Cr2Co3 (I4/mmm, #139) (at 5 GPa) was studied in r2SCAN, where its computed Eg equals 0.0 eV.

Within r2SCAN, Ga2CS (P-4m2, #115) (on the lattice of Al2CS) is found to have a directionally averaged hole effective mass (harmonic mean) of 0.345 m0.

Within EAM (force field), FeCoPd6 (P4/mmm, #123) (at 7.5 GPa) is found to have a cell volume per atom of 14 Å³ per atom.

Ta3Co4Ge2Si2 (Immm, #71) was studied in r2SCAN, where its cell volume per atom equals 13 Å³ per atom.